## adsorbed 2-propanol on a bare Pd(111) surface, 0.95 intact molecules per nm²
r2SCAN+rVV10 results
shortest bond from adsorbate O to surface Pd: 2.29 Å
largest change in C-O bond length on adsorption: 0.022 Å
largest change in C-H bond length on adsorption: 0.013 Å